First-principles data

* CuGa3P2Se2 (Fmm2), temperature: 600, bands: hse06, carriers: holes, doping: 19: strained cells' stresses (r2SCAN) longitudinal elastic modulus (AMSET input) 135 GPa
* Ba5OS4 (I4): strained cells' stresses (r2SCAN) longitudinal elastic modulus (AMSET input) 76 GPa
* Sr5P8 (C2/m): strained cells' stresses (r2SCAN) longitudinal elastic modulus (AMSET input) 94 GPa
* Li2PtO2 (Immm): strained cells' stresses (r2SCAN) longitudinal elastic modulus (AMSET input) 166 GPa
* Y3AlS6 (Cmc21): strained cells' stresses (r2SCAN+rVV10) longitudinal elastic modulus (AMSET input) 117 GPa
* Ag2ZnSiSe3S (Cm): strained cells' stresses (r2SCAN) longitudinal elastic modulus (AMSET input) 84 GPa
* Cd3Te2S (Cmc21), temperature: 900, bands: hse06, carriers: electrons, doping: 19: strained cells' stresses (r2SCAN+rVV10) longitudinal elastic modulus (AMSET input) 67 GPa
* SrSCl (Immm): strained cells' stresses (r2SCAN+U) longitudinal elastic modulus (AMSET input) 51 GPa
* SbAs3Se6 (P21/m): strained cells' stresses (r2SCAN+rVV10) longitudinal elastic modulus (AMSET input) 42 GPa
* Ba2SiTe4 (P21/m): strained cells' stresses (r2SCAN+rVV10) longitudinal elastic modulus (AMSET input) 42 GPa
* CuMg2GaSe4 (I-4), temperature: 600, bands: hse06, carriers: electrons, doping: 19: strained cells' stresses (r2SCAN) longitudinal elastic modulus (AMSET input) 88 GPa
* ZnSc2O4 (Fd-3m): strained cells' stresses (r2SCAN+rVV10) longitudinal elastic modulus (AMSET input) 275 GPa